Calculated properties

crystal, case, theory, closest N(ads)–Rh(surf) contact [Å]
N adatom on Rh(111) precovered with 13.9 F atoms per nm², 1.01 nm² surface supercell, rev-vdW-DF2, 1.89